Computed values

When V$_{2}$Zn$_{3}$TeO$_{10}$ (P2$_{1}$/c, monoclinic) is calculated with r²SCAN, the atomic volume is 13.6 Å³ per atom.